Calculated properties

PET-OMat-S (machine-learned potential) run on Sc3Co6Cd2In in C2/m finished: formation energy from the elements = -0.1 eV atom⁻¹
PET-OMAD-S (machine-learned potential) run on BaCu2As2 in P4/nmm, +2.4% shear strain between [001] and [100] finished: lowest zone-center optical phonon frequency (negative if imaginary) = 38.24 cm-1
DFT (PBEsol) run on Hf2WGa3 intermetallic in R-3m, rhombohedral, in the Hf2WAl3 lattice finished: density of states N(E) averaged over approximately EF ± 0.2 eV = 0.534 states/eV per atom
rVV10 run on MoVS3Se in P3m1, trigonal finished: magnetic moment = 0.1 μB/atom
LMBJ run on Ag2CdSiSe4 in I-42m finished: computed Eg (direct) = 1.508 eV
GFN1-xTB (tight binding) run on GaAl4P4Sb in R3m finished: mean atomic volume = 22 A^3/atom
HSE06 hybrid DFT run on Ti3Mo2Pt intermetallic in P4/mmm, tetragonal, at a pressure of 2 GPa finished: computed bandgap = 0.0 eV
MACE-MPA-0 (machine-learned potential) run on IrNiCuAl intermetallic in F-43m, cubic (remark: without LO-TO splitting) finished: ω_max(Γ) = 298 cm-1